Computed values

| Formula | Symmetry | System | Theory | Remark | Magnetic moment [μB/atom] |
|---|---|---|---|---|---|
| ordered MgZr₀.₅Ti₀.₅ | - | slab cut parallel to the (110) plane, ~8 Å thick, outermost Mg replaced by Ag | LDA | - | 0.00 |
| tetragonal V-Ru-Fe compound V₅RuFe₄ | #123 | - | TM | - | 0.37 |
| tetragonal strontium manganese germanide SrMnGe | #129 | - | PBEsol | - | 0.73 |
| EuCd2Sb2 | P-3m1 | (0001) surface, 7.4 Å film | HSE06 | - | 1.40 |
| orthorhombic cobalt silicide Co₃Si | #63 | (100) face, 9.3 Å thin film | r2SCAN+rVV10 | - | 1.01 |
| cubic americium phosphide | #225 | (110) face, 8.0 Å thin film | PBEsol+SOC | - | 2.83 |
| Co | - | (0001) film, about 15 Å thick | PBEsol | - | 1.70 |
| rhombohedral iron thallium oxide FeTlO₃ | #148 | - | HSE06 | not the ground state | 0.59 |